[SevenNet-0 (machine-learned potential)] rhombohedral PdAu8Zn6 [#148]: shear modulus (Hill average) = 13.02 GPa, Young's modulus (Hill average) = 37.28 GPa, elastic constant C11 = 108.1 GPa, elastic constant C12 = 77.59 GPa, elastic constant C13 = 81.26 GPa, elastic constant C33 = 133.7 GPa